Formula; Space group; Case; Functional; Remark; Result
[TiO(C₆H₅O)(OH)₃]²⁻ dianion in the aqueous phase; -; "distorted square pyramidal, singlet, ligand bound by 1 phenolic O; ligand, in any protonation state: phenolate"; B3LYP-D4/C-PCM with no outer waters; -; "O-H bond length of the most positive H 0.968 Å; zero-point energy 351.2 kJ/mol; coordination number of Ti 5"
SiH₂I₂ on unpassivated MgO(100); -; coverage 0.71 per nm², intact; r²SCAN+rVV10; -; "shortest bond from adsorbate I to surface Mg 3.05 Å; shortest bond from adsorbate Si to surface O 1.69 Å; largest change in I-Si bond length on adsorption 0.204 Å; largest change in Si-H bond length on adsorption 0.028 Å"
nitrided SiO₂ on the (11-20) face of 4H-SiC; -; "added C atom (bonded to 4 C at 1.65 to 1.71 Å; 3.7 Å into the 4H-SiC from the interface) at C on Si's site (charge 0; 3.7 Å into the 4H-SiC from the interface) in a stack"; HSE; one small model of the interface; intrinsic-atomic-orbital (IAO) charge of C (ground state) 0.09 e
cuprite cuprous oxide; -; Cl atom occupying an O lattice site paired with a Cl atom occupying an O lattice site (ClO–ClO), charge -2; r²SCAN; -; "Bader charge of Cu (one atom 1.2 Å from the defect's centre) 0.30 e; Bader charge of Cu (one atom 1.7 Å from the defect's centre) 0.37 e; Bader charge of Cu (one atom 1.8 Å from the defect's centre) 0.32 e; Bader charge of Cu (one atom 3.0 Å from the defect's centre, the lower in value of 2 sorts there) 0.22 e; Bader charge of Cu (one atom 3.0 Å from the defect's centre, the higher in value of 2 sorts there) 0.55 e; Bader charge of O (one atom 3.1 Å from the defect's centre) -1.11 e"
a-HfO₂ on a-In₃GaZn₂O₈; -; "added O atom (bonded to 1 O at 1.45 Å, 1 Zn at 2.12 Å and 1 Hf at 2.21 Å; 1.0 Å into the amorphous HfO2 from the interface) at interstitial O (charge 0; 1.0 Å into the amorphous HfO2 from the interface) in a stack"; r²SCAN ΔSCF on HSE06 geometries; "atoms' shifts narrowly missed their lab check; one small model of the interface"; core-level O 1s binding-energy shift (relative to the mean line inside the amorphous HfO2 without the defect) 1.70 eV
a-In–Ga–Zn–O with cation ratio In:Ga:Zn = 4:1:1; -; O atom (neighbours In at 2.04 Å (which has 6 O), In at 2.07 Å (5 O), In at 2.18 Å (6 O)), defect-free, quenched sample 6; LAK ΔSCF on r²SCAN geometries; "not checked against measurements; a learned potential made the glass"; core-level O 1s binding-energy shift (relative to its element's mean in the defect-free film) -0.30 eV
In₄AsP₃; P-43m, No. 215; Ar interstitial (Arᵢ), an ordered alloy; r²SCAN+rVV10; -; "distance from the Ar atom to its nearest neighbour, In (charge +2) 2.78 Å; distance from the Ar atom to its nearest neighbour, In (charge 0) 2.78 Å"
hydroxylated α-Al₂O₃(0001) surface bearing 15.3 bridging OH per nm²; -; reaction O-H* + As(NMe2)3 → O-As(NMe2)2* + HNMe2 (first ligand exchange), 1.37 nm² cell; r²SCAN+rVV10; charges from the smooth valence density; "Bader charge of the reacting O atom at the transition state -1.53 e; Bader charge of the reacting H atom at the transition state 0.59 e; Bader charge of the reacting As atom at the transition state 1.51 e; Bader charge of the reacting N atom at the transition state -1.24 e"